According to r²SCAN+rVV10, the reaction HfCp(NMe2)3 → Hf(C5H5)(NMe2)2* + NMe2* (HfCp(NMe2)3 = (cyclopentadienyl)tris(dimethylamido)hafnium) on bare a-HfO2 (slab cell with a surface area of 1.19 nm²) (remark: one patch of a glass that a learned potential made) has a dTS(Hf–O) of the bond formed in the reaction of 2.01 Å, a dTS(N–Hf) of the bond formed in the reaction of 2.13 Å, a Hf–N separation at the saddle point for the bond that breaks of 3.22 Å, a lower bound on the magnitude of the imaginary vibrational frequency at the transition state of 63 1/cm and a ZPE correction to the transition-state energy, relative to the separated reactants of 0.16 eV.

According to transition-state theory on r²SCAN+rVV10, MoOCl4 adsorbed on a full inhibitor layer of aniline (bound by aniline → C6H6N* + ½ H2; 2.7 per nm²) on clean W(110) surface (slab cell with a surface area of 1.48 nm²) (remark: not checked against measurements; the inhibitors move aside, over an unknown barrier; with estimated vibrations) has an activation energy of non-dissociative desorption at 400 °C (Arrhenius) of 3.38 eV, a log10 A (s⁻¹), molecular desorption, 400 °C of 18.0, a log10 of the first-order rate constant for molecular desorption in s⁻¹ at 250 °C of -14.6, a log10 of the first-order rate constant for molecular desorption in s⁻¹ at 400 °C of -7.3 and a log10 of the first-order rate constant for molecular desorption in s⁻¹ at 550 °C of -2.7.

At the r²SCAN+rVV10 level, the reaction Ru(tmm)(CO)3 → Ru(tmm)(CO)2* + CO (Ru(tmm)(CO)3 = tricarbonyl(trimethylenemethane)ruthenium) at a full inhibitor layer of (dimethylamino)trimethylsilane (bound by SiMe3(NMe2) + H* → SiC3H9* + C2H7N; 2.7 per nm²), less one molecule per cell, on a-MoO3 surface (4.1 OH nm⁻²) representing the native oxide of molybdenum (slab cell with a surface area of 1.46 nm²) (remark: not checked against measurements; from a constrained structure, not a true saddle; one patch of a glass that a learned potential made) shows an increase in TS energy caused by the inhibitor, relative to the uninhibited surface, each at its best site of 0.26 eV.

At the transition-state theory on rev-vdW-DF2//r²SCAN+rVV10 level, the reaction Mo(cht)(CO)3 → C10H7MoO3* + H* (by C-H scission, on the surface's metal atoms; Mo(cht)(CO)3 = tricarbonyl(cycloheptatriene)molybdenum) at a full inhibitor layer of pyridine (bound by pyridine → C5H4N* + ½ H2; 4.5 per nm²), less one molecule per cell, on TiN (100), bare (A = 1.78 nm², P = 10 Pa) (remark: not checked against measurements; its electronic state is in doubt; with estimated vibrations) shows a base-10 logarithm of the unimolecular rate constant from the adsorbed state in s⁻¹ at 250 °C of -12.2.

According to optB88-vdW//r²SCAN+rVV10, the reaction MoO2Cl2 → MoO2Cl* + Cl* at a full inhibitor layer of butanethiol (bound by BuSH → C4H9S* + ½ H2; 5.0 per nm²), less one molecule per cell, on 0.50 ML O/Mo(110) in the (2×1) phase (3-fold hollow sites) (slab cell with a surface area of 1.82 nm²) (remark: not checked against measurements; the reference layer relaxed to a lower form) has a reaction energy from the separated reactants to the adsorbed products of -0.11 eV.

According to transition-state theory on optB88-vdW//r²SCAN+rVV10, Si(NCO)4 adsorbed on a full inhibitor layer of butanethiol (bound by BuSH → C4H9S* + ½ H2; 6.1 per nm²), less one molecule per cell, on clean Cu(111) surface (A = 1.48 nm², P = 10 Pa) (remark: not checked against measurements; with estimated vibrations) has a log10 of the equilibrium site occupancy (fraction of sites) by the intact molecule at 250 °C, neglecting reactions of -5.5.

At the transition-state theory on r²SCAN+rVV10 level, the reaction O-[C4H12NSi]* + Mo(NtBu)2(NMe2)2 → O-Mo(NtBu)2(NMe2)* + [C4H12NSi]NMe2 (Mo(NtBu)2(NMe2)2 = bis(tert-butylimido)bis(dimethylamido)molybdenum) at a full inhibitor layer of bis(dimethylamino)dimethylsilane (bound by SiMe2(NMe2)2 + H* → SiC4H12N* + C2H7N; 1.8 per nm²), less one molecule per cell, on a-Al2O3 with an OH site density of 7.2 sites/nm² (A = 1.11 nm², P = 10 Pa) (remark: not checked against measurements; an unconfirmed saddle; crowded by its periodic images; one patch of a glass that a learned potential made; other bonds change too; the slab has a lower form; with estimated vibrations) shows a log10(A / s⁻¹) for the reaction from the adsorbed state at 250 °C of 9.4 and a base-10 logarithm of the unimolecular rate constant from the adsorbed state in s⁻¹ at 250 °C of -5.9.

At the transition-state theory on r²SCAN+rVV10 level, the reaction Ru(tmm)(CO)3 → Ru(tmm)(CO)2* + CO* (Ru(tmm)(CO)3 = tricarbonyl(trimethylenemethane)ruthenium) at a full inhibitor layer of 1-octanethiol (bound by OctSH → C8H17S* + ½ H2; 5.7 per nm²) on clean Ru(0001) surface (A = 1.57 nm², P = 10 Pa) (remark: not checked against measurements; a higher saddle may lie on the way; an unconfirmed saddle; the inhibitors move aside, over an unknown barrier; the product can fall back, so it assumes a further step that takes 1 s; with estimated vibrations) shows a log10 of the site-normalised net rate (s⁻¹) at 150 °C, parallel reactions not considered of -34.1, a log10 of the site-normalised net rate (s⁻¹) at 250 °C, parallel reactions not considered of -30.3 and a log10 of the site-normalised net rate (s⁻¹) at 350 °C, parallel reactions not considered of -27.7.

At the r²SCAN+rVV10 level, the reaction MoO2(acac)* + H2 → MoHO2* + Hacac on Cu2O(100) with 5.6 bridging OH per nm² (a model of copper's native oxide), carrying the product of O-H* + MoO2(acac)2 → O-MoO2(acac)* + Hacac (1.43 nm² cell) (remark: the precursor's own reaction is doubtful) shows a ZPE correction to the transition-state energy, relative to the separated reactants of 0.11 eV.

According to rev-vdW-DF2//r²SCAN+rVV10, the reaction O-H* + Ru(cymene)(chd) → O-Ru(cymene)(chd·H)* (Ru(cymene)(chd) = (1,3-cyclohexadiene)(p-cymene)ruthenium) on hydroxylated m-ZrO2(-111) with 4.5 bridging OH/nm² (slab cell with a surface area of 1.33 nm²) (remark: r2SCAN+rVV10 missed its lab check on barriers; a lower path may exist; the saddle may be that of another motion) has a surface reaction barrier starting from the adsorbed state of 1.09 eV and an apparent barrier (transition state vs. separated reactants) of 0.14 eV.

At the r²SCAN+rVV10 level, the reaction O-[C5H10F3Si]* + Ru(EtCp)2 → O-Ru(EtCp)* + [C5H10F3Si]EtCp (Ru(EtCp)2 = bis(ethylcyclopentadienyl)ruthenium) at a full inhibitor layer of (dimethylamino)dimethyl(3,3,3-trifluoropropyl)silane (bound by SiMe2(C2H4CF3)(NMe2) + H* → SiC5H10F3* + C2H7N; 2.1 per nm²) on a-SiO2 with an OH site density of 4.1 sites/nm² (slab cell with a surface area of 1.45 nm²) (remark: one patch of a glass that a learned potential made; the slab has a lower form) shows a Bader net atomic charge of the reacting O at the saddle point of -1.60 e, a Bader net atomic charge of the reacting Si at the saddle point of 2.87 e, a Bader net atomic charge of the reacting Ru at the saddle point of 0.76 e and a Bader net atomic charge of the reacting C at the saddle point of -0.61 e.

According to transition-state theory on HSE06-D3(BJ)//r²SCAN+rVV10, the reaction Ru(C5H5)(CO)2* + H2 → RuH(CO)2* + CpH on amorphous TiO2 with 4.1 OH/nm² after CpRu(CO)2Et reacts as O-H* + RuCpEt(CO)2 → O-Ru(C5H5)(CO)2* + C2H6 (A = 1.46 nm², P = 10 Pa) (remark: not checked against measurements; its electronic state is in doubt; one patch of a glass that a learned potential made; with estimated vibrations) has a log10 of the site-normalised net rate (s⁻¹) at 150 °C, parallel reactions not considered of -23.2, a log10 of the site-normalised net rate (s⁻¹) at 250 °C, parallel reactions not considered of -18.1, a log10 of the site-normalised net rate (s⁻¹) at 350 °C, parallel reactions not considered of -14.6 and a log10 of the site-normalised net rate (s⁻¹) at 450 °C, parallel reactions not considered of -12.1.

At the transition-state theory on optB88-vdW//r²SCAN+rVV10 level, the reaction Cl* + Hf(MeCp)2Me(OMe) → Me* + Hf(MeCp)2Cl(OMe) (Hf(MeCp)2Me(OMe) = methoxo(methyl)bis(methylcyclopentadienyl)hafnium) on Si(100)-2×1:Cl, with a single Cl on every dimer atom (A = 1.18 nm², P = 10 Pa) (remark: r2SCAN+rVV10 missed its lab check on sticking probabilities; a lower path may exist; the saddle covers only part of the step) shows a log10 of the site-normalised net rate (s⁻¹) at 150 °C, parallel reactions not considered of -1.7, a log10 of the site-normalised net rate (s⁻¹) at 250 °C, parallel reactions not considered of -1.9, a log10 of the site-normalised net rate (s⁻¹) at 350 °C, parallel reactions not considered of -2.0 and a log10 of the site-normalised net rate (s⁻¹) at 450 °C, parallel reactions not considered of -2.1.

At the transition-state theory on HSE06-D3(BJ)//r²SCAN+rVV10 level, the reaction Ru(dmbd)(CO)3 → RuC9H10O3* (in which its C bonds to the surface's O; Ru(dmbd)(CO)3 = tricarbonyl(2,3-dimethylbutadiene)ruthenium) on a-InGaZnO4 with an OH site density of 6.9 sites/nm² (A = 1.16 nm², P = 10 Pa) (remark: r2SCAN+rVV10 missed its lab check on sticking probabilities; one patch of a glass that a learned potential made; the product can fall back, so it assumes a further step that takes 1 s; the slab has a lower form; with estimated vibrations) shows a log10 of the site-normalised net rate (s⁻¹) at 150 °C, parallel reactions not considered of -7.4, a log10 of the site-normalised net rate (s⁻¹) at 250 °C, parallel reactions not considered of -8.9, a log10 of the site-normalised net rate (s⁻¹) at 350 °C, parallel reactions not considered of -10.0 and a log10 of the site-normalised net rate (s⁻¹) at 450 °C, parallel reactions not considered of -10.7.

At the transition-state theory on optB88-vdW//r²SCAN+rVV10 level, the reaction Ru(cymene)(chd) → C16H21Ru* + H* (by C-H scission; Ru(cymene)(chd) = (1,3-cyclohexadiene)(p-cymene)ruthenium) on clean Pt(111) surface (A = 1.07 nm², P = 10 Pa) (remark: r2SCAN+rVV10 missed its lab check on sticking probabilities; a higher saddle may lie on the way; assumes that the H is carried off; crowded by its periodic images; its electronic state is in doubt; the adsorbed molecule has a nearly broken bond) shows a log10 of the site-normalised net rate (s⁻¹) at 150 °C, parallel reactions not considered of 0.7, a log10 of the site-normalised net rate (s⁻¹) at 250 °C, parallel reactions not considered of 3.0, a log10 of the site-normalised net rate (s⁻¹) at 350 °C, parallel reactions not considered of 4.0 and a log10 of the site-normalised net rate (s⁻¹) at 450 °C, parallel reactions not considered of 4.0.

At the transition-state theory on r²SCAN+rVV10 level, the reaction Ru(tmm)(CO)3 → Ru(tmm)(CO)2* + CO* (Ru(tmm)(CO)3 = tricarbonyl(trimethylenemethane)ruthenium) at a full inhibitor layer of butylphosphonic acid (bound by BuPO3H2 → PC4H10O3* + ½ H2; 5.4 per nm²) on bare Co(0001) (1.47 nm² cell, gas at 10 Pa) (remark: not checked against measurements; a surface atom is drawn up, over an unknown barrier; from a constrained structure, not a true saddle; the final products' energy is unknown; with estimated vibrations) shows a log10 of the site-normalised net rate (s⁻¹) at 150 °C, parallel reactions not considered of -45.5, a log10 of the site-normalised net rate (s⁻¹) at 250 °C, parallel reactions not considered of -37.0 and a log10 of the site-normalised net rate (s⁻¹) at 350 °C, parallel reactions not considered of -31.2.